Crystal, Space group, Case, Functional, Remark, Result
Sc3RhPt3, R-3, "Zr atom occupying a Sc lattice site (Zr_Sc), 3.33% Zr", r2SCAN meta-GGA, -, DOS within ~0.4 eV of EF 0.469 states/eV per atom
Y2IrPd3Ga4, P-4m2, "neutral Ga vacancy (site 3 of 3), 30-atom cell", r2SCAN+SOC, -, DOS within ~0.4 eV of EF 0.507 states/eV per atom
Hf6Ta4Ga5Ge, Amm2, far pair, DFT (PBEsol), -, DOS within ~0.4 eV of EF 0.455 states/eV per atom; pair interaction energy (negative = attractive) 0.009 eV
Mo3Ni, Pm-3n, "Ta atom occupying a Mo lattice site (Ta_Mo), 1 in 24", mBEEF, -, DOS within ~0.4 eV of EF 1.059 states/eV per atom
Mg2HfGa5, P-1, -, OFR2, doubtful, DOS within ~0.4 eV of EF 0.361 states/eV per atom
MgLa3Al2, P4/mmm, "Ni atom occupying an Al lattice site (Ni_Al), 1 in 8", DFT-LDA, -, DOS within ~0.4 eV of EF 0.856 states/eV per atom
Mg3CuAl3Ge2, P31m, "Bi substituting for Ge, 1 in 6", r2SCAN meta-GGA, -, DOS within ~0.4 eV of EF 0.251 states/eV per atom
CoSi4, P3121, "Ni atom occupying a Co lattice site (Ni_Co), 1 in 6", r2SCAN+rVV10, -, DOS within ~0.4 eV of EF 0.217 states/eV per atom
V10Si6C, P-31m, "neutral vanadium vacancy (Vac_V) (site 1 of 3), 34-atom cell", BEEF-vdW, -, DOS within ~0.4 eV of EF 0.692 states/eV per atom
CrSn4Se8, R-3m, -, r2SCAN meta-GGA, -, DOS within ~0.4 eV of EF 0.271 states/eV per atom; DOS spin polarization near EF 22.41 %; highest spin moment of any atom 3.302 Bohr magnetons
Mo2Cr3Fe, R-3m, "neutral Cr antisite on the Fe site (Cr_Fe), 24-atom cell", HSE06 hybrid DFT, -, DOS within ~0.4 eV of EF 0.773 states/eV per atom
Fe4Pt4Ni5, P-1, -, vdW-DF2, -, DOS within ~0.4 eV of EF 0.998 states/eV per atom; DOS spin polarization near EF -44.10 %; highest spin moment of any atom 2.753 Bohr magnetons